Calculated properties

MgLaIrGe₂ (I4̄m2, tetragonal) (+3.6% axial strain along [001] at fixed cross-section) was studied in rMGGAC, where its density of states N(E) averaged over approximately E_F ± 0.2 eV equals 0.425 states/eV per atom.
Within LDA, Pb2Ge3C (Cm) (at 2 GPa) is found to have a density of states N(E) averaged over approximately E_F ± 0.2 eV of 0.130 states/eV per atom.
tetragonal Cu₃AsS₄ (biaxial ε_∥ = +1.2%, (100) plane) was studied in r2SCAN, where its density of states N(E) averaged over approximately E_F ± 0.2 eV equals 0.071 states/eV per atom, its energy relative to the unstrained structure equals 1.437 meV atom⁻¹ and its average of the two in-plane principal stresses (tension taken as positive) equals 1.144 GPa.
FeSe (P63/mmc) was studied in r2SCAN (remark: doubtful: it relaxed to a cell whose proportions differ from the given one's by over 8%), where its density of states N(E) averaged over approximately E_F ± 0.2 eV equals 1.363 states/eV per atom, its average Fermi velocity equals 1.194 10⁵ m/s, its spin polarization near E_F equals -91.21 % and its maximum atom-resolved spin moment equals 3.549 μB.
MoTaS4 (P-6m2) (-1% uniaxial strain along [0001]) was studied in rev-vdW-DF2, where its density of states N(E) averaged over approximately E_F ± 0.2 eV equals 0.410 states/eV per atom.
Ni₃CuSn₃ (Cm, monoclinic) was studied in HSE12s, where its density of states N(E) averaged over approximately E_F ± 0.2 eV equals 0.328 states/eV per atom.
Within PBEsol, Ca₂Co₃Cd (R3̄m, rhombohedral) is found to have a density of states N(E) averaged over approximately E_F ± 0.2 eV of 0.744 states/eV per atom, a spin polarization near E_F of -46.05 %, a maximum atom-resolved spin moment of 1.295 μB, an orbital magnetic moment of the most magnetic element of 0.087 μB, a Voigt–Reuss–Hill shear modulus of 34.59 GPa and a polycrystalline Young's modulus (Hill) of 91.32 GPa.
Within PBEsol+SOC, Hf₅MoRu₄ (P4/mmm, tetragonal) is found to have a density of states N(E) averaged over approximately E_F ± 0.2 eV of 0.472 states/eV per atom.
tetragonal rutile VO₂ (+1.5% shear, axes [001] and [100]) was studied in r²SCAN+D3(BJ), where its density of states N(E) averaged over approximately E_F ± 0.2 eV equals 0.452 states/eV per atom, its spin polarization near E_F equals 100 %, its maximum atom-resolved spin moment equals 0.952 μB, its energy relative to the unstrained structure equals 0.914 meV atom⁻¹ and its shear stress σ_s equals 2.010 GPa.
PbGeP₂ (I4̄2d, tetragonal) was studied in PBEsol, where its density of states N(E) averaged over approximately E_F ± 0.2 eV equals 0.042 states/eV per atom.
Within r2SCAN, Hg3Ag (Pmm2) is found to have a density of states N(E) averaged over approximately E_F ± 0.2 eV of 0.263 states/eV per atom and an average Fermi velocity of 10.92 10⁵ m/s.
Within r²SCAN+rVV10, WTlOCl4 (C2/m) (remark: doubtful: a missing or small moment may come from starting with too little spin, or none) is found to have a density of states N(E) averaged over approximately E_F ± 0.2 eV of 0.861 states/eV per atom.
Within PBEsol, CuAl₆ (I4/mmm, tetragonal) (biaxial ε_∥ = -2.25%, (001) plane) is found to have a density of states N(E) averaged over approximately E_F ± 0.2 eV of 0.362 states/eV per atom, an energy relative to the unstrained structure of 6.683 meV atom⁻¹ and an average of the two in-plane principal stresses (tension taken as positive) of -3.560 GPa.
MgRh4Al3 (Cmmm) was studied in HSE06, where its density of states N(E) averaged over approximately E_F ± 0.2 eV equals 0.129 states/eV per atom.
Within PBEsol, TiNi4Al5 (P4/mmm) (+2% biaxial strain in the (001) plane, other dimensions held) is found to have a density of states N(E) averaged over approximately E_F ± 0.2 eV of 0.516 states/eV per atom, an energy relative to the unstrained structure of 9.966 meV atom⁻¹ and an average of the two in-plane principal stresses (tension taken as positive) of 6.331 GPa.
Ti4WCu3 (P4/mmm) (-4.5% biaxial strain in the (100) plane) was studied in mBEEF, where its density of states N(E) averaged over approximately E_F ± 0.2 eV equals 0.960 states/eV per atom, its spin polarization near E_F equals 12.43 % and its maximum atom-resolved spin moment equals 0.826 μB.
ZrPt₆Cu (P4/mmm, tetragonal) (under 8 GPa) was studied in HSE06, where its density of states N(E) averaged over approximately E_F ± 0.2 eV equals 0.581 states/eV per atom.
Within r2SCAN, Pd₃Cu₂In₂ (R3̄m, rhombohedral) is found to have a density of states N(E) averaged over approximately E_F ± 0.2 eV of 0.339 states/eV per atom.
Within MS-B86bl, ZrTaAg₈ (C2/m, monoclinic) is found to have a density of states N(E) averaged over approximately E_F ± 0.2 eV of 0.429 states/eV per atom.
Mn4Pd3Ni (I4/mmm) (on the lattice of Mn4Co3Ni) was studied in r2SCAN, where its density of states N(E) averaged over approximately E_F ± 0.2 eV equals 0.461 states/eV per atom, its spin polarization near E_F equals -52.51 %, its maximum atom-resolved spin moment equals 3.857 μB and its orbital magnetic moment of the most magnetic element equals 0.010 μB.
Within r2SCAN, Hf₄V₅ (I4/mmm, tetragonal) is found to have a density of states N(E) averaged over approximately E_F ± 0.2 eV of 1.101 states/eV per atom, a spin polarization near E_F of -34.95 % and a maximum atom-resolved spin moment of 2.008 μB.
Within MS-B86bl, beta-Nb₂C (-3% axial strain along [112̄0] at fixed cross-section) is found to have a density of states N(E) averaged over approximately E_F ± 0.2 eV of 0.419 states/eV per atom.
FeSi-type PtAl was studied in PBEsol+SOC, where its density of states N(E) averaged over approximately E_F ± 0.2 eV equals 0.202 states/eV per atom.
Nb₂Au₄Cd₃ (P3̄m1, trigonal) (in the Zr₂Au₄Cd₃ lattice) was studied in PBEsol, where its density of states N(E) averaged over approximately E_F ± 0.2 eV equals 0.625 states/eV per atom, its Voigt–Reuss–Hill shear modulus equals 27.99 GPa, its polycrystalline Young's modulus (Hill) equals 77.25 GPa, its single-crystal elastic constant C11 equals 187.2 GPa, its single-crystal elastic constant C12 equals 93.76 GPa and its single-crystal elastic constant C13 equals 70.73 GPa.
V₄Mo₃Ru₂ (P3̄m1, trigonal) (under 2 GPa) was studied in LDA, where its density of states N(E) averaged over approximately E_F ± 0.2 eV equals 0.728 states/eV per atom.
Within MS-B86bl, Mo4AgGeC2 (P-6m2) is found to have a density of states N(E) averaged over approximately E_F ± 0.2 eV of 0.528 states/eV per atom.
Within LDA, SiP (P6₃mc, hexagonal) is found to have a density of states N(E) averaged over approximately E_F ± 0.2 eV of 0.282 states/eV per atom and an average Fermi velocity of 7.839 10⁵ m/s.
Sc₄W₃S (Cmmm, orthorhombic) was studied in HSE06, where its density of states N(E) averaged over approximately E_F ± 0.2 eV equals 0.454 states/eV per atom.
Pt₂NiCoAl₆ (P3m1, trigonal) was studied in r²SCAN+rVV10, where its density of states N(E) averaged over approximately E_F ± 0.2 eV equals 0.335 states/eV per atom.
Ti₂IrGe₂ (P4/mbm, tetragonal) was studied in MS0, where its density of states N(E) averaged over approximately E_F ± 0.2 eV equals 0.517 states/eV per atom.
MnP-type ZrTe (+3% shear, axes [010] and [001]) was studied in HSE06, where its density of states N(E) averaged over approximately E_F ± 0.2 eV equals 0.294 states/eV per atom.
In₃S₄ (Cmmm, orthorhombic) was studied in vdW-DF-cx, where its density of states N(E) averaged over approximately E_F ± 0.2 eV equals 0.139 states/eV per atom.